DFT results

Q: What does rev-vdW-DF2 give for SiI2N(CH3)2 adsorbed on Si/Ti-terminated Ti5Si3(0001) (remark: the program warned about an electronic state; some starts fell apart, so it may be short-lived)?
A: The nearest surface Ti distance from adsorbate N is 2.33 angstrom, the nearest surface Ti distance from adsorbate Si is 2.55 angstrom, the nearest surface Ti distance from adsorbate I is 2.95 angstrom, the d(C–N) in the adsorbate is 1.48 angstrom, the d(N–Si) in the adsorbate is 1.80 angstrom and the d(Si–I) in the adsorbate is 2.61 angstrom.

Task: estimate the rev-vdW-DF2 result for SiBrN(CH3)2 on (131)-oriented C54 TiSi2 with a mixed Si/Ti terminating layer (crystal axes chosen so that a < b < c) (remark: a pose with a barely broken bond is lower; some starts fell apart, so it may be short-lived).
Answer: nearest surface Ti distance from adsorbate N 2.26 angstrom, shortest bond from adsorbate Si to surface Si 2.51 angstrom, nearest surface Ti distance from adsorbate Si 2.57 angstrom, nearest surface Ti distance from adsorbate Br 2.67 angstrom, longest intra-adsorbate C-N bond length 1.49 angstrom and d(N–Si) in the adsorbate 1.84 angstrom

Q: What does r2SCAN+rVV10 give for aniline adsorbed on bare anatase TiO2(001) (coverage 0.78 per nm², intact) (remark: the real surface's reconstruction is left out; the surface is metastable, as it has a lower form; a bond of the surface opens)?
A: The minimum N-Ti distance between adsorbate N and surface Ti is 2.17 angstrom, the shortest hydrogen bond donated by the adsorbate's N-H group, H···O distance is 1.60 angstrom, the largest change in N-H bond length on adsorption is 0.054 angstrom and the largest change in C-N bond length on adsorption is 0.041 angstrom.